Relaxed structures from a DFT study of the aqueous cleavage of the Ta-O bond of TaO(OH)2-OTaO(OH)2 (a cluster model of Ta2O5) by HF; 3 further explicit waters

They can include metastable forms and fragments. Learned potentials proposed many of the starting structures.

The reactants' complex (1 F, 11 H, 10 O and 2 Ta atoms, singlet), relaxed in B3LYP-D4 in a continuum of water:
24
pbc="F F F"
O -2.313 0.203 2.021
Ta -0.575 0.815 1.47
O 0.096 1.21 3.236
O -1.042 2.639 1.041
O -0.578 0.17 -0.325
Ta 0.015 -0.453 -2.094
O -1.615 0.319 -2.851
O -0.129 -2.279 -1.74
O 1.725 0.399 -1.504
F -0.313 -3.145 0.518
O 0.764 -0.58 -3.872
O 1.546 1.275 0.914
O 0.263 -1.181 1.871
H 0.943 1.135 3.695
H -1.383 2.916 0.177
H -0.221 -2.687 -0.774
H -2.311 0.603 -2.238
H 1.772 0.954 -0.017
H 1.22 0.012 -4.486
H 2.476 0.432 -2.114
H -2.943 -0.263 1.45
H 2.246 0.973 1.514
H 0.344 -1.449 2.798
H 0.013 -2.018 1.31
